DFT results

Compound; Symmetry; Case; Method; Result
CNTaV; P3m1, no. 156; (10-10) in-plane biaxial strain of +4.5%, no out-of-plane cell relaxation; PBEsol; "avg. NN distance rNN 2.166 angstrom; smallest first-neighbour distance of nitrogen 2.165 angstrom; longest N bond length in the first coordination shell 2.273 angstrom"
dhcp Pd; P63/mmc; +3% biaxial strain in the (0001) plane, other dimensions held; PBE; "avg. NN distance rNN 2.826 angstrom; smallest first-neighbour distance of palladium 2.826 angstrom; longest Pd bond length in the first coordination shell 2.862 angstrom"
InP; -; shear strain of +1.2% between the [110] and [001] directions; PBE; "avg. NN distance rNN 2.575 angstrom; smallest first-neighbour distance of phosphorus 2.575 angstrom; longest P bond length in the first coordination shell 2.586 angstrom"
MoTe4W; -; atomically thin sheet, in-plane εxx = εyy = +2%; PBEsol; "avg. NN distance rNN 2.735 angstrom; thickness t measured between outermost atomic centres 4.094 angstrom; smallest first-neighbour distance of tellurium 2.691 angstrom; longest Te bond length in the first coordination shell 2.842 angstrom"
CdIn2Se4; P-42m; +6.75% shear strain between [110] and [001]; PBEsol; "avg. NN distance rNN 2.606 angstrom; smallest first-neighbour distance of cadmium 2.627 angstrom; longest Cd bond length in the first coordination shell 2.656 angstrom"
S5SeSn6; P-3m1, no. 164; at the lattice parameters of Pb6S5Se; PBEsol; "avg. NN distance rNN 2.961 angstrom; mean bond length between the Sn site and its 6 nearest neighbours 2.968 angstrom"
PSn; I4mm, no. 107; (001) in-plane biaxial strain of -3%, no out-of-plane cell relaxation; PBE; "avg. NN distance rNN 2.612 angstrom; smallest first-neighbour distance of phosphorus 2.612 angstrom; longest P bond length in the first coordination shell 2.687 angstrom"
EuYRu4Al6; P6/mmm; +1.5% shear strain between [1-100] and [0001]; PBEsol; "avg. NN distance rNN 2.627 angstrom; smallest first-neighbour distance of europium 3.131 angstrom; longest Eu bond length in the first coordination shell 3.393 angstrom"
HfTe2; P-3m1, no. 164; +2.4% [0001] uniaxial strain, lateral dimensions fixed; PBE+D3(BJ); "avg. NN distance rNN 2.875 angstrom; smallest first-neighbour distance of hafnium 2.875 angstrom; longest Hf bond length in the first coordination shell 2.875 angstrom"
Se4V3; C2/m, no. 12; (001) in-plane biaxial strain of +2%, no out-of-plane cell relaxation; PBEsol; "avg. NN distance rNN 2.480 angstrom; smallest first-neighbour distance of vanadium 2.424 angstrom; longest V bond length in the first coordination shell 2.816 angstrom"
B5N8Sc3; P3m1, no. 156; at the lattice parameters of Al3B5N8; r2SCAN+D3(BJ); "avg. NN distance rNN 1.739 angstrom; mean distance between the Sc site and its first-shell neighbors 2.091 angstrom"
GeSi3C4; P3m1; -1.5% biaxial strain in the (0001) plane, other dimensions held; PBEsol; "avg. NN distance rNN 1.879 angstrom; smallest first-neighbour distance of germanium 1.910 angstrom; longest Ge bond length in the first coordination shell 1.979 angstrom"
HfO4Zr; Pnc2, no. 30; at the lattice parameters of ZrTiO4; PBEsol; "avg. NN distance rNN 2.004 angstrom; mean bond length between the Hf site and its 4 nearest neighbours 2.007 angstrom"
AlGa4P5; Cm, no. 8; (001) in-plane biaxial strain of +2%, no out-of-plane cell relaxation; PBE; "avg. NN distance rNN 2.405 angstrom; smallest first-neighbour distance of gallium 2.404 angstrom; longest Ga bond length in the first coordination shell 2.427 angstrom"
ScIn2Ga3N6; P31m; on the lattice of ScIn2Al3N6; PBEsol; "avg. NN distance rNN 1.965 angstrom; mean bond length between the Ga site and its 4 nearest neighbours 1.965 angstrom"
Se4SnTa; P2/m, no. 10; at the lattice parameters of TaPtSe4; rev-vdW-DF2; "avg. NN distance rNN 2.594 angstrom; mean bond length between the Sn site and its 6 nearest neighbours 2.708 angstrom"